formula & space group & case & theory & remark & highest optical phonon frequency at Γ [cm^-1] \\
\hline
MgAuCuGa & F-43m & - & MACE-MPA-0 (machine-learned potential) & without LO-TO splitting & 246 \\
Hf4GaSnN2 & P-6m2 & - & PBEsol & without LO-TO splitting & 539 \\
Sc₄TiVNi₆ & C2/m & pressurized to 15 GPa & HSE06 & without LO-TO splitting & 317 \\
ordered Ga₀.₇₅Al₀.₂₅P₀.₂₅Sb₀.₇₅ & Cm & (010) plane strained biaxially by -2% & PBEsol & without LO-TO splitting & 407 \\